Simulation summary

Cu₂SnTe₃ in Imm2, under biaxial strain of +3% in the (010) plane / DFT (PBEsol) / mean density of states in a window of roughly ±0.2 eV centred on E_F: 0.184 states/eV per atom / energy difference ΔE with respect to the unstrained lattice: 14.59 meV per atom / average of the two in-plane principal stresses (tension taken as positive): 2.666 GPa
AgIn₂Ga in Cm / HISS (remark: doubtful) / mean density of states in a window of roughly ±0.2 eV centred on E_F: 0.274 states/eV per atom / Fermi-surface average of v_F: 11.76 10⁵ m/s